First-principles data

When Ca6SSe3Te2 [C2/m] is calculated with SevenNet-0 (machine-learned potential), the enthalpy of formation is -1.90 eV per atom.
We ran r²SCAN+rVV10 on monoclinic Hf3N4 [C2/m] and found that its enthalpy of formation is -1.93 eV per atom.
We ran HSE on orthorhombic ZrIr2Si [Cmcm] (remark: doubtful: it includes the strain energy of another functional's geometry) and found that its enthalpy of formation is -1.09 eV per atom.
When monoclinic Mn2Cr3WB8 [C2] is calculated with GGA-PBEsol, the enthalpy of formation is -0.41 eV per atom.
When monoclinic TiVSi4 [C2/m] is calculated with r²SCAN+rVV10, the enthalpy of formation is -0.43 eV per atom.
When rhombohedral WTi2VC4 [R3m] is calculated with r²SCAN+SOC (remark: doubtful: it includes the strain energy of another functional's geometry), the enthalpy of formation is -0.65 eV per atom.
When orthorhombic Cu2SiS3 [Fdd2] is calculated with r²SCAN, the enthalpy of formation is -0.57 eV per atom.
We ran HSE on CuClI [P-1] (remark: doubtful: it includes the strain energy of another functional's geometry) and found that its enthalpy of formation is -0.39 eV per atom.